EAM (force field) gives the (110) surface of TiNi2Al [Fm-3m] (6.3 Å film) a surface energy γ of 1.42 J/m2.

r2SCAN gives the (010) surface of HfTiVN3 [Imm2] (4.4 Å film) (remark: doubtful: it includes the strain energy of another functional's geometry) a surface energy γ of 1.56 J/m2.

CHGNet 0.3.0+D3(BJ) (machine-learned potential) predicts that a MgZnO₂(100) slab [Pmn2₁] (6.6-Å-thick slab) has a surface energy γ of 1.32 J/m2.

PET-MAD-S 1.6+D3(BJ) (machine-learned potential) predicts that the (11-20) surface of CdZnS2 [P3m1] (7.9 Å film) has a surface energy γ of 0.52 J/m2.

PBE predicts that an Ag₂BrI(112̄0) slab [R3m] (8.9-Å-thick slab) (remark: doubtful: it includes the strain energy of another functional's geometry) has a surface energy γ of 0.05 J/m2.

PBEsol predicts that a Zn₅S₃Se₂(112̄0) slab [R3m] (7.7-Å-thick slab) has a surface energy γ of 0.43 J/m2.

PET-OMat-S (machine-learned potential) predicts that a LaIrP(110) slab [I4₁md] (4.4-Å-thick slab) has a surface energy γ of 1.02 J/m2.

LDA predicts that the (010) surface of Li4AlTaO6 [Amm2] (5.2 Å film) (remark: doubtful: it includes the strain energy of another functional's geometry) has a surface energy γ of 0.76 J/m2.

MACE-MPA-0 (machine-learned potential) gives a SnSiO₄(100) slab [C2] (5.0-Å-thick slab) a surface energy γ of 1.11 J/m2.

PBE gives a Ni₂CuAl₃(010) slab [Cmmm] (18.4-Å-thick slab) (remark: doubtful: it includes the strain energy of another functional's geometry) a surface energy γ of 1.43 J/m2.

optB88-vdW gives a rock-salt PbTe(001) slab (12.9-Å-thick slab) a surface energy γ of 0.33 J/m2.

r2SCAN+rVV10 gives a WN(101̄0) slab [P6₃mc] (7.5-Å-thick slab) (remark: doubtful: it includes the strain energy of another functional's geometry) a surface energy γ of 1.74 J/m2.

BLYP predicts that a LiRh₂As(110) slab [Fm3̄m] (4.1-Å-thick slab) has a surface energy γ of 0.70 J/m2.

EAM (force field) gives the (0001) surface of dhcp Co [P63/mmc] (6.1 Å film) a surface energy γ of 2.40 J/m2. Measurements on Co (Fm-3m) find a mean surface energy of 1.95 J/m² (solid-vapour, near melting point).

PET-MAD-S 1.6 (machine-learned potential) gives a SrPtSi(001) slab [P2₁3] (13.1-Å-thick slab) a surface energy γ of 1.15 J/m2.

BLYP gives a PdSe(112̄0) slab [P6₃/mmc] (5.7-Å-thick slab) (remark: doubtful: it includes the strain energy of another functional's geometry) a surface energy γ of 0.21 J/m2.

LDA gives a CaB₆(110) slab [Pm3̄m] (8.8-Å-thick slab) (remark: doubtful: it includes the strain energy of another functional's geometry) a surface energy γ of 3.22 J/m2.

PBEsol predicts that a β-Ge₃N₄(0001) slab [P6₃/m] (7.8-Å-thick slab) (remark: doubtful: it includes the strain energy of another functional's geometry) has a surface energy γ of 2.12 J/m2.

LDA predicts that a NbMo(010) slab [Cmmm] (11.5-Å-thick slab) (remark: doubtful: it includes the strain energy of another functional's geometry) has a surface energy γ of 3.09 J/m2.

PBE gives the (001) surface of CsI [Fm-3m] (3.8 Å film) a surface energy γ of 0.08 J/m2.

SevenNet-l3i5 (machine-learned potential) predicts that a wurtzite HgTe(101̄0) slab [P6₃mc] (12.0-Å-thick slab) has a surface energy γ of 0.07 J/m2.

PBEsol predicts that a CoPt₃Ni₂(110) slab [P4/mmm] (7.5-Å-thick slab) has a surface energy γ of 2.45 J/m2.

PET-OMat-S (machine-learned potential) gives a wurtzite CdSe(101̄0) slab (3.7-Å-thick slab) a surface energy γ of 0.20 J/m2.

r2SCAN gives a Sc₂InN₃(101̄0) slab [P3̄m1] (5.6-Å-thick slab) a surface energy γ of 2.95 J/m2.